According to DFT (r2SCAN), CaMnCoC2 (space group I-4m2) has a shear modulus of elasticity of 63.2 GPa, a modulus of elasticity in tension of 161 GPa, a ν of 0.27, a density of 4.94 g/cm3, a hydrostatic bulk modulus of 117 GPa and an A^U of 2.9.